Computed values

TaPt3 [P21/m], (001) surface, slab: large by the study of adsorption in BEEF-vdW (on RPBE's structures) -> σ_BEEF-vdW(ΔE_ads(C)) 0.28 eV, σ_BEEF-vdW(ΔE_ads(O)) 0.16 eV, Bayesian error estimate (BEEF-vdW) for the difference in carbon and oxygen adsorption energies 0.39 eV
Ni1 Rh1 Sb2 [Pnnm, No. 58], (010) facet, slab: large by the study of adsorption in BEEF-vdW (on RPBE's structures) -> σ_BEEF-vdW(ΔE_ads(C)) 0.23 eV, BEEF-vdW ensemble standard deviation of the CH3 adsorption energy 0.08 eV, σ_BEEF-vdW(ΔE_ads(C) − ΔE_ads(CH3)) 0.23 eV